## Sr2ScTaO6 (I4/m)
r²SCAN results
net magnetic moment: 0.00 μB/atom

## AgAsSr (P63/mmc)
r²SCAN+rVV10 results
net magnetic moment: 0.00 μB/atom

## AlGa2Mg2 (Fdd2)
r²SCAN results
net magnetic moment: 0.00 μB/atom

## PbS3Zr (Pnma)
r²SCAN results
net magnetic moment: 0.00 μB/atom

## AsPRb2Zn2 (P-6m2)
r²SCAN results
net magnetic moment: 0.00 μB/atom

## In2O4Pb (Fd-3m)
r²SCAN results
net magnetic moment: 0.00 μB/atom

## BiCa2S4Tl (Cmmm)
r²SCAN+rVV10 results
net magnetic moment: 0.00 μB/atom

## GeHfIr (P-62m)
PBEsol results
net magnetic moment: 0.00 μB/atom